First-principles data

Compound	Symmetry	Functional	Modulus of rigidity [GPa]	Elastic modulus [GPa]	Poisson's ratio ν	Crystal density [g/cm3]	Bulk modulus B [GPa]	Universal elastic anisotropy index
rhombohedral Ba₃Pd₂	R-3, no. 148	r2SCAN	10.4	26.7	0.29	5.81	20.3	0.22